DFT results

Pb5Ge3Si2 (Cm), on the lattice of Sn5Ge3Si2 by DFT-PBE -> D(E) averaged from about 0.2 eV below to about 0.2 eV above EF 0.118 states/eV per atom